First-principles data

Compound	Symmetry	Functional	Calculated band gap [eV]
C₁₂H₁₃NO₆	P1̄, #2	r²SCAN+rVV10	2.8
CrTeS	F-43m	HSE	0.0